Calculated properties

compound	symmetry	system	method	remark	result
GaTe	-	sheet	PBE	-	hole effective mass (harmonic mean over directions) 2.200 m0
MnSiCl6	R3	-	rev-vdW-DF2	doubtful	hole effective mass (harmonic mean over directions) 4.891 m0
AlCuCl4	P2/m	-	PBE+D3(BJ)	doubtful	hole effective mass (harmonic mean over directions) 4.711 m0
Al3Ga2In3P8	Cm	under biaxial strain of +1.5% in the (001) plane	PBEsol	-	hole effective mass (harmonic mean over directions) 0.232 m0; strain energy per atom 4.664 meV/atom; half-trace of the in-plane stress tensor (compression negative) 2.268 GPa
TiMg2SiO6	R3	(10-10) biaxial strain, ε∥ = +1.6%, ε⊥ = 0	LDA	-	hole effective mass (harmonic mean over directions) 1.592 m0
GeSi3O8	C2/m	under biaxial strain of -1% in the (100) plane	WC	-	hole effective mass (harmonic mean over directions) 1.299 m0
Al3GaIn2N6	Cm	(001) biaxial strain, ε∥ = +1.5%, ε⊥ = 0	PBE	doubtful	hole effective mass (harmonic mean over directions) 0.537 m0
ZnCdSSe	P3m1	+3.6% axial strain along [0001] at fixed cross-section	PBEsol	-	hole effective mass (harmonic mean over directions) 0.200 m0; strain energy per atom 10.41 meV/atom; axial stress under uniaxial loading (tensile positive) 4.051 GPa
Cu3LiO2	R-3m	-	r2SCAN+D4	-	hole effective mass (harmonic mean over directions) 0.553 m0
AlCdS2Cl	P2/m	under an applied pressure of 1.5 GPa	r2SCAN	-	hole effective mass (harmonic mean over directions) 0.875 m0
AlGaCu2Te4	I-4	under uniaxial strain of +1.2% in the [100] direction	PBE	-	hole effective mass (harmonic mean over directions) 0.151 m0; strain energy per atom 0.539 meV/atom; axial stress under uniaxial loading (tensile positive) 0.526 GPa
Mo2SeS3	-	sheet	GLLB-SC	-	hole effective mass (harmonic mean over directions) 0.585 m0